Computed values

compound, space group, case, method, remark, result
Pb5 Rh4 Sn3, P-43m, -1.2% uniaxial deformation along [110], DFT (r2SCAN), without LO-TO splitting, highest Γ-point phonon frequency 154 cm^-1
Bi1 Cl6 K2 Li1, R3, -, WC, -, computed band gap Eg 3.70 eV
Cu1 La2 Li1 O2 S2, P-4m2, ε_biax = +0.8% in the (100) plane, DFT (r2SCAN), without LO-TO splitting, highest Γ-point phonon frequency 483 cm^-1
Ir1 Nb6 Ru1, Pm-3, -, DFT (r2SCAN), -, density 10.38 g/cc; average nearest-neighbor distance 2.642 angstrom; a-axis length 5.144 angstrom; average distance from Ir to its 12 nearest neighbors 2.877 angstrom; average distance from Ru to its 12 nearest neighbors 2.874 angstrom
Al1 In2 Mg1 Sr2, P1, -, vdW-DF3-opt2, -, DOS near EF (about ±0.4 eV) 0.458 states/eV per atom
Ga1 Mg1 Ta1 Zn1, I-4m2, -, SCAN, doubtful: it includes the strain energy of another functional's geometry, formation energy per atom 0.10 eV/atom
Co1 Pt1 Si2, P21, -, MACE-MPA-0 (machine-learned potential), -, atomic volume 12.7 Å^3/atom
Al1 As2 Ga3 Sb2, P3m1, -, PET-MAD-S 1.6 (machine-learned potential), -, modulus of rigidity (Hill average) 35.15 GPa; polycrystalline Young's modulus (Hill) 87.79 GPa; elastic constant C11 107.9 GPa; elastic constant C12 38.73 GPa; elastic constant C13 25.37 GPa; elastic constant C33 129.9 GPa